Calculated properties

* NaCaCoH6 (space group F-43m), (110) slab, slab thickness = 7.3 Å: hybrid DFT (HSE06) calculated direct band gap 4.394 eV